{"compound": "orthorhombic zinc tantalate", "system": "electrons", "method": "r²SCAN + spin-orbit coupling", "Seebeck coefficient at 300 K (doping 1e+18 per cm³) [μV/K]": -616, "Seebeck coefficient at 300 K (doping 1e+19 per cm³) [μV/K]": -418, "Seebeck coefficient at 300 K (doping 1e+20 per cm³) [μV/K]": -224, "Seebeck coefficient at 300 K (doping 1e+21 per cm³) [μV/K]": -65}